Calculated properties

- single ruthenium adatom at an A-type step, with its square microfacet, on Au(111): transition-state theory on r2SCAN+rVV10 (remark: this method missed its lab check on barriers; the adatom is metastable, as it's lower once it enters or rearranges the surface) interlayer mass-transport rate per path, hopping mechanism, downward, at 25 °C 340 s⁻¹, interlayer mass-transport rate per path, hopping mechanism, downward, at 100 °C 33000 s⁻¹, interlayer mass-transport rate per path, hopping mechanism, downward, at 250 °C 6.2e+06 s⁻¹, interlayer mass-transport rate per path, hopping mechanism, downward, at 400 °C 1.1e+08 s⁻¹
- individual Nb adatom at the Cu(111) B-step with triangular microfacets: transition-state theory on PBEsol with r2SCAN+rVV10's prefactor (remark: the same calculation in r2SCAN+rVV10 missed its lab check on barriers; the adatom is metastable, as it's lower once it enters or rearranges the surface; functionals disagree on its spin) interlayer mass-transport rate per path, hopping mechanism, downward, at 25 °C 3.4e-05 s⁻¹, interlayer mass-transport rate per path, hopping mechanism, downward, at 100 °C 0.079 s⁻¹, interlayer mass-transport rate per path, hopping mechanism, downward, at 250 °C 540 s⁻¹, interlayer mass-transport rate per path, hopping mechanism, downward, at 400 °C 73000 s⁻¹
- Ni adatom at a close-packed Pt(100) step: transition-state theory on r2SCAN+rVV10 (remark: this method missed its lab check on barriers) interlayer mass-transport rate per path, hopping mechanism, downward, at 25 °C 1.2e-05 s⁻¹, interlayer mass-transport rate per path, hopping mechanism, downward, at 100 °C 0.039 s⁻¹, interlayer mass-transport rate per path, hopping mechanism, downward, at 250 °C 410 s⁻¹, interlayer mass-transport rate per path, hopping mechanism, downward, at 400 °C 69000 s⁻¹
- single copper adatom at an A-type step, with its square microfacet, on Zn(0001): transition-state theory on PBEsol with r2SCAN+rVV10's prefactor (remark: the same calculation in r2SCAN+rVV10 missed its lab check on barriers; the adatom is metastable, as it's lower once it enters or rearranges the surface; only a scale, as the barrier is under 3 kT) interlayer mass-transport rate per path, hopping mechanism, downward, at 25 °C 8.4e+11 s⁻¹, interlayer mass-transport rate per path, hopping mechanism, downward, at 100 °C 9.9e+11 s⁻¹, interlayer mass-transport rate per path, hopping mechanism, downward, at 250 °C 1.2e+12 s⁻¹, interlayer mass-transport rate per path, hopping mechanism, downward, at 400 °C 1.3e+12 s⁻¹
- Zn adatom at a close-packed Ni(100) step: transition-state theory on RPBE (remark: the same calculation in r2SCAN+rVV10 missed its lab check on barriers) interlayer mass-transport rate per path, hopping mechanism, downward, at 25 °C 53000 s⁻¹, interlayer mass-transport rate per path, hopping mechanism, downward, at 100 °C 2.1e+06 s⁻¹, interlayer mass-transport rate per path, hopping mechanism, downward, at 250 °C 1.3e+08 s⁻¹, interlayer mass-transport rate per path, hopping mechanism, downward, at 400 °C 1.4e+09 s⁻¹
- Ir adatom at a close-packed Nb(110) step: transition-state theory on PBEsol (remark: the same calculation in r2SCAN+rVV10 missed its lab check on barriers; the adatom is metastable, as it's lower once it enters or rearranges the surface) interlayer mass-transport rate per path, hopping mechanism, downward, at 25 °C 7.2e-15 s⁻¹, interlayer mass-transport rate per path, hopping mechanism, downward, at 100 °C 1.3e-09 s⁻¹, interlayer mass-transport rate per path, hopping mechanism, downward, at 250 °C 0.0013 s⁻¹, interlayer mass-transport rate per path, hopping mechanism, downward, at 400 °C 2.8 s⁻¹